Compound & Space group & System & Method & Remark & Solution energy (against bulk Pt and bulk B) [eV] \\
\hline
NbB$_{2}$ & #191 & substitutional Pt on the B site ($\mathrm{Pt_{B}}$) & RPBE on r²SCAN geometries & not checked against measurements & 2.12 \\